Calculated properties

formula	case	functional	height of the indium atom over the uppermost atoms of the pristine surface [Å]	deviation of the indium atom from the regular lattice position [Å]	closest indium–aluminum contact distance [Å]	closest indium–titanium contact distance [Å]	In Bader charge [e]	maximum displacement of the host atoms [Å]
Al-terminated γ-TiAl(110) with one Ti atom replaced by In at a depth of 1.3 Å	4-atom cell indexing	rev-vdW-DF2	-0.63	0.68	2.77	2.86	-0.87	0.27